Calculated properties

MnAl₃ in I4/mmm, #139 was studied in r2SCAN, where its crystallographic density Dx equals 3.92 g/cm³, its E_coh per atom equals 3.72 eV per atom and its total DOS at the Fermi energy equals 0.397 per eV per atom. As measured, MnAl3 (phase not stated) has a density of 3.896 g/cm³ (X-ray).
Within r2SCAN, YIn₃N₄ in P3m1, #156 is found to have a net spin moment of 0.01 μB per atom.
Fe2Se3 in Cmc21 was studied in r2SCAN, where its maximum local magnetic moment equals 3.40 Bohr magnetons, its magnetization equals 0.00 T and its min(E_non-FM) − EFM equals -506 meV per magnetic atom.
Fe₂GaIrO₆ in Ibca, #73 was studied in r2SCAN+U, where its volume per atom equals 10.5 A^3/atom.
Ba₃Pb₄Ge₂ in P-3m1, #164 was studied in r2SCAN, where its volume per atom equals 34.9 A^3/atom.
Within r2SCAN+rVV10, LaNi2Au3Sb4 in Pm is found to have an E_f of -0.28 eV per atom.
SrAcFePaO₆ in Pc, #7 was studied in r2SCAN+U, where its volume per atom equals 14.9 A^3/atom.
YTaF8 in P-1 was studied in r2SCAN+rVV10, where its net spin moment equals 0.00 μB per atom.